NiSnSb<sub>2</sub> (space group P3m1); HSE06; calculated E<sub>gap</sub>: 0.00 eV
ordered SnSe<sub>1.5</sub>Te<sub>0.5</sub> (space group Pm), antimony substituting for tin (next to 5 Se and 1 Te), 1 out of 8; optB86b-vdW (remark: doubtful: it includes the strain energy of another functional's geometry); substitution energy: 0.55 eV
TiTa<sub>5</sub>Ni<sub>2</sub> (space group P-4m2); PET-OMat-S (machine-learned potential); cell volume per atom: 16.2 Å³/atom
Zr<sub>2</sub>AuAg (space group P4mm); HSE06; near-Fermi-level density of states (DOS, window half-width ≈ 0.4 eV): 0.433 states/eV per atom